DFT results

| Formula | Case | Theory | Result |
|---|---|---|---|
| gaseous ICl2 | name: iodine dichloride | ωB97M-V//ωB97X-D3(BJ) | I 5p character of the added electron's orbital in the geometry-optimised anion 65 %; Cl 3p character of the added electron's orbital in the geometry-optimised anion 34 %; root-mean-square (RMS) radius of the orbital occupied by the extra electron in the geometry-optimized anion 2.0 Å |
| gaseous CClI3 | name: chlorotriiodomethane | ωB97M-V//ωB97X-D3(BJ) | I 5p character of the added electron's orbital in the geometry-optimised anion 55 %; C 2p character of the added electron's orbital in the geometry-optimised anion 20 %; C 2s character of the added electron's orbital in the geometry-optimised anion 16 %; Cl 3p character of the added electron's orbital in the geometry-optimised anion 5 %; root-mean-square (RMS) radius of the orbital occupied by the extra electron in the geometry-optimized anion 2.4 Å |